Simulation summary

Calculations on Ra2PmPtO6 (Fm-3m) with r²SCAN yield a Pt–O nearest-neighbor distance of 1.99 Å, a Pm–O nearest-neighbor distance of 2.30 Å and a Ra–O nearest-neighbor distance of 3.03 Å.